Calculated properties

amorphous SiO2 slab carrying 4.1 F atoms per nm² of surface, etch step (*O)SiF3 + HCl(g) → *OH + SiClF3(g) (HCl breaking the last Si-O back bond; once the site has reacted with 1 HF), at the Si that starts bonded to F at 1.56, F at 1.57, F at 1.57 and O at 1.61 Å, whose 1.61 Å bond breaks, 1.45 nm² cell; rev-vdW-DF2//r2SCAN+rVV10 (remark: r2SCAN+rVV10 missed its lab check on barriers; one patch of a glass that a learned potential made; one site of one small amorphous model; the surface is metastable, as it has a lower form); activation barrier (from the adsorbed state) 1.21 eV; transition-state energy (relative to the separated reactants) 1.05 eV; reverse barrier (from the adsorbed products) 1.15 eV
amorphous Ta2O5 with 4.7 OH/nm², reaction O-H* + RuCpEt(CO)2 → O-Ru(C5H5)(CO)2* + C2H6 (RuCpEt(CO)2 = dicarbonyl(cyclopentadienyl)(ethyl)ruthenium), 1.27 nm² cell; rev-vdW-DF2//r2SCAN+rVV10 (remark: r2SCAN+rVV10 missed its lab check on barriers; one patch of a glass that a learned potential made; the slab has a lower form); activation barrier (from the adsorbed state) 1.08 eV; transition-state energy (relative to the separated reactants) 0.09 eV
Si(111):H (1 H per top Si), etch step (*Si)3Si(OH) + HF(g) → (*Si)2SiF(OH) + *SiH (HF breaking the Si-Si back bond), 1.15 nm² cell; rev-vdW-DF2//r2SCAN+rVV10 (remark: r2SCAN+rVV10 missed its lab check on barriers); activation barrier (from the adsorbed state) 1.77 eV; transition-state energy (relative to the separated reactants) 1.35 eV; reverse barrier 1.79 eV
bare TiN(100), reaction WF6 → WF6* (between the inhibitors) at a full inhibitor layer of acetylacetone (enol) (bound by Hacac → C5H7O2* + ½ H2; 3.4 per nm²), less one molecule per cell,, 1.78 nm² cell; optB88-vdW//r2SCAN+rVV10 (remark: not checked against measurements; its electronic state is in doubt; the adsorbed precursor is ionized, so this holds only at about one per cell; the top may be a constrained point on the way into the layer); activation barrier (from the adsorbed state) 0.40 eV
amorphous HfO2 with 6.7 OH/nm², reaction O-H* + SiMe(NMe2)3 → O-SiMe(NMe2)2* + HNMe2 (SiMe(NMe2)3 = tris(dimethylamino)(methyl)silane), 1.19 nm² cell; r2SCAN+rVV10 (remark: this method missed its lab check on barriers; one patch of a glass that a learned potential made); activation barrier (from the adsorbed state) 1.09 eV; transition-state energy (relative to the separated reactants) -0.16 eV
β-Si3N4(0001) terminated with 6.0 NH2 and 6.0 NH groups per nm², reaction N-H* + ZrCl4 → N-ZrCl3* + HCl (first ligand exchange), 1.50 nm² cell; r2SCAN+rVV10 (remark: this method missed its lab check on barriers; a higher saddle may lie on the way; other bonds change too); activation barrier (from the adsorbed state) 1.09 eV; overall barrier (largest rise from any state to a later one, desorption included) 1.32 eV
otherwise clean Si(001)-2×1, reaction SiH2* → SiH* + H* (decomposition of an adsorbed fragment; the group's H moves to a surface Si atom that is two bonds from its site) bridging the two atoms of one dimer (Ge and Ge), 2.36 nm² cell; RPBE//r2SCAN+rVV10 (remark: r2SCAN+rVV10 missed its lab check on barriers; the path was followed in a higher electronic state); activation barrier 0.91 eV; reverse barrier 0.83 eV
GaN (10-10) surface, no adsorbates, etch step *GaCl + Cl2(g) → *GaCl-Cl + Cl (on 1 N) (Cl2 splitting its Cl-Cl bond; once the site has reacted with 1 Cl2), 0.99 nm² cell; r2SCAN+rVV10 (remark: not checked against measurements; a barrierless path may exist; a higher saddle may lie on the way; a lower path may exist; the saddle covers only a later part of the step); activation barrier (from the start of the path) 0.57 eV; transition-state energy (relative to the separated reactants) -2.38 eV
bare Ru(0001), reaction HfCp(NMe2)3 → Hf(C5H5)(NMe2)2* + NMe2* (HfCp(NMe2)3 = (cyclopentadienyl)tris(dimethylamido)hafnium), 1.01 nm² cell; RPBE//r2SCAN+rVV10 (remark: r2SCAN+rVV10 missed its lab check on barriers; crowded by its periodic images); activation barrier (from the adsorbed state) 0.96 eV; transition-state energy (relative to the separated reactants) 1.98 eV
amorphous Al2O3 with 7.2 OH/nm², reaction C10H23OSi* + H* → C10H24OSi at a full inhibitor layer of (dimethylamino)dimethyl(octyl)silane (bound by SiMe2(nOct)(NMe2) + H* → SiC10H23* + C2H7N; 2.7 per nm²), 1.11 nm² cell; rev-vdW-DF2//r2SCAN+rVV10 (remark: r2SCAN+rVV10 missed its lab check on layers' densities and losses; crowded by its periodic images; one patch of a glass that a learned potential made; the slab has a lower form); activation barrier 0.32 eV
otherwise hydrogen-terminated Ge(110) surface, reaction H2Se(g) → SeH* + H* (dissociative adsorption) at two bonded surface atoms (bare Ge and bare Ge), 1.36 nm² cell; HSE06-D3(BJ)//r2SCAN+rVV10 with a CCSD(T) cluster correction (remark: r2SCAN+rVV10 missed its lab check on barriers); activation barrier (from the adsorbed state) 0.36 eV; transition-state energy (relative to the separated reactants) -0.39 eV; reverse barrier 1.76 eV
hydroxylated monoclinic ZrO2(-111), with 4.5 bridging OH per nm², reaction O-H* + (O)2Zr(NMe2)2* → (O)3Zr(NMe2)* + HNMe2 (later ligand exchange; following O-H* + Zr(NMe2)4 → O-Zr(NMe2)3* + HNMe2 and then O-H* + O-Zr(NMe2)3* → (O)2Zr(NMe2)2* + HNMe2; the grafted Zr is bonded to four O of the surface), 1.33 nm² cell; rev-vdW-DF2//r2SCAN+rVV10 (remark: r2SCAN+rVV10 missed its lab check on barriers; may be largely strain); activation barrier (from an intermediate) 0.66 eV; reverse barrier (from the adsorbed products) 0.56 eV; overall barrier (largest rise from any state to a later one, desorption included) 1.63 eV